GdRh<sub>2</sub>GeSi (P4/nmm, no. 129) by DFT-r2SCAN => crystal density 9.07 g/cc, energy above the lowest-energy combination of other phases 5 meV per atom, cohesive energy of the solid 5.75 eV/atom, density of states at the Fermi level 0.29 per eV per atom
BiIrSe3 (Pnma) by r²SCAN+D4 => crystal density 9.17 g/cc, energy above the lowest-energy combination of other phases 16 meV per atom
RbBr<sub>2</sub>Cl (P4/mmm, no. 123) by DFT-r2SCAN => crystal density 2.70 g/cc, energy above the lowest-energy combination of other phases 39 meV per atom, cohesive energy of the solid 2.28 eV/atom
Cu<sub>2</sub>O(SO<sub>4</sub>) (P-1, no. 2) by r²SCAN+rVV10 => crystal density 4.29 g/cc, energy above the lowest-energy combination of other phases 24 meV per atom, cohesive energy of the solid 4.32 eV/atom; vs experimental value: Cu2O(SO4) (dolerophanite, C2/m): density 4.17 g/cm³ (specific gravity)